{"formula": "monoclinic HfO2", "sg": "P21/c", "case": "interstitial C, net spin 1 μB at charge -3 and 0 μB at charge -4, in a metastable form at charge -3", "xc": "HSE06", "remark": "one charge is never the lowest (negative U); the same atoms are lower as another defect; such values missed their lab check", "relaxation energy (charge -3, from the geometry of charge -4) [eV]": 1.22, "Huang Rhys factor (charge -3, from the geometry of charge -4)": 45, "effective phonon energy (charge -3, along the -3/-4 configuration coordinate) [meV]": 22, "relaxation energy (charge -4, from the geometry of charge -3) [eV]": 1.36, "Huang Rhys factor (charge -4, from the geometry of charge -3)": 47, "effective phonon energy (charge -4, along the -3/-4 configuration coordinate) [meV]": 24}